{"formula": "HfTa4Fe", "sg": "C2/m, No. 12", "xc": "DFT-HSE06", "calculated VBM–CBM gap [eV]": 0.0}
{"formula": "TiNi3", "sg": "P21/m, No. 11", "xc": "MACE-MPA-0 (machine-learned potential)", "remark": "without LO-TO splitting", "highest optical phonon frequency at Γ [cm⁻¹]": 242}
{"formula": "BaHfSn2O6", "sg": "P4mm", "xc": "OFR2", "remark": "doubtful", "harmonic mean of the directional hole effective masses [mₑ]": 1.808}
{"formula": "Mg2CoCuO6", "sg": "R3", "xc": "DFT-PBEsol", "electronic density of states near the Fermi level (within about 0.2 eV) [states/eV per atom]": 0.707, "spin polarization near EF [%]": -15.16, "largest atomic spin magnetic moment [Bohr magnetons]": 0.893}
{"formula": "BeCaO2", "sg": "I-42d, No. 122", "xc": "TM", "ΔEf [eV atom⁻¹]": -2.7}
{"formula": "Na2InBiI6", "sg": "R3, No. 146", "xc": "DFT-HSE06", "ΔEf [eV atom⁻¹]": -0.9}
{"formula": "MoPt3", "sg": "Pmmm, No. 47", "xc": "MACE-MPA-0 (machine-learned potential)", "ΔEf [eV atom⁻¹]": -0.3}
{"formula": "K3Ag2AuAs2", "sg": "P21/m, No. 11", "xc": "PBEsol+D3(BJ)", "calculated VBM–CBM gap [eV]": 1.1}
{"formula": "MnO3Cl", "sg": "Cmc21, No. 36", "xc": "r2SCAN+D3(BJ)", "calculated VBM–CBM gap [eV]": 2.1}
{"formula": "UIr2Ge2", "sg": "I4/mmm", "case": "+2% biaxial strain in the (001) plane", "xc": "HSEsol", "remark": "not the ground state", "total magnetic moment per atom [μB/atom]": 0.4}
{"formula": "Zr3Rh3Al2Ga", "sg": "Amm2, No. 38", "xc": "DFT-PBEsol", "reflectance R at λ = 589 nm [%]": 57.55, "index of refraction n for 589 nm light": 3.963, "k at 589 nm": 3.565, "index of refraction n for 193 nm light": 1.185, "k at 193 nm": 2.147}
{"formula": "SiBi4Te7", "sg": "P-3m1", "case": "+0.75% biaxial strain in the (0001) plane", "xc": "rev-vdW-DF2", "volume per atom [Å³/atom]": 33}
{"formula": "Hf4Mn2Fe3Co3", "sg": "P-1, No. 2", "xc": "DFT-HSE06", "total magnetic moment per atom [μB/atom]": 1.2}
{"formula": "InAl5P2As4", "sg": "P3m1", "case": "at 0.5 GPa", "xc": "DFT-HSE06", "volume per atom [Å³/atom]": 23}
{"formula": "YCuTe2", "sg": "C2/m, No. 12", "xc": "DFT-r2SCAN", "volume per atom [Å³/atom]": 28}
{"formula": "Co4PdPt3", "sg": "Cm, No. 8", "case": "+2.25% [100]/[010] shear strain", "xc": "DFT-PBEsol", "total magnetic moment per atom [μB/atom]": 1.1}